1. pristine (100) surface of TiN, TiBr4 adsorbed on a full inhibitor layer of butanethiol (bound by BuSH → C4H9S* + ½ H2; 5.6 per nm²), less one molecule per cell,, simulation cell cross-section 1.78 nm²: rev-vdW-DF2//r²SCAN+rVV10 (remark: not checked against measurements; the reference layer relaxed to a lower form) adsorption energy of the intact molecule, negative when bound -0.42 eV
2. a-SiO2 (4.1 OH/nm²), dicarbonyl(cyclopentadienyl)cobalt adsorbed on a full inhibitor layer of (dimethylamino)trimethylsilane (bound by SiMe3(NMe2) + H* → SiC3H9* + C2H7N; 2.8 per nm²), less one molecule per cell,, simulation cell cross-section 1.45 nm²: rev-vdW-DF2//r²SCAN+rVV10 (remark: not checked against measurements; one patch of a glass that a learned potential made; the slab has a lower form) adsorption energy of the intact molecule, negative when bound -0.59 eV
3. bare W(110), HfCl4 adsorbed on a full inhibitor layer of (3-aminopropyl)triethoxysilane (bound by APTES → SiC7H18NO2* + C2H5O*; 1.3 per nm²), 1.48 nm² cell: rev-vdW-DF2//r²SCAN+rVV10 (remark: not checked against measurements; the adsorbed precursor has a lower state, perhaps behind a barrier; the reference layer relaxed to a lower form) adsorption energy of the intact molecule, negative when bound -0.45 eV
4. amorphous HfO2 with 6.7 OH per nm², HfI4 adsorbed on a full inhibitor layer of acetic acid (bound by AcOH + OH* → C2H3O2* + H2O; 6.7 per nm²), less one molecule per cell,, 1.19 nm² cell: optB88-vdW//r²SCAN+rVV10 (remark: not checked against measurements; includes a rearrangement of the surface; one patch of a glass that a learned potential made) adsorption energy of the intact molecule, negative when bound -1.53 eV
5. bare Cu(110) slab, tricarbonyl(trimethylenemethane)ruthenium adsorbed on a full inhibitor layer of (dimethylamino)trimethylsilane (bound by SiMe3(NMe2) → SiC5H14N* + ½ H2; 1.9 per nm²), less one molecule per cell,, simulation cell cross-section 1.08 nm²: r²SCAN+rVV10 (remark: not checked against measurements) adsorption energy of the intact molecule, negative when bound -2.18 eV
6. Ru(0001), with a quarter layer of O in hcp hollows (2×2), HfCl4 adsorbed on a full inhibitor layer of (dimethylamino)trimethylsilane (bound by SiMe3(NMe2) → SiC3H9* + C2H6N*; 1.1 per nm²), less one molecule per cell,, 1.76 nm² cell: optB88-vdW//r²SCAN+rVV10 (remark: not checked against measurements) adsorption energy of the intact molecule, negative when bound -2.59 eV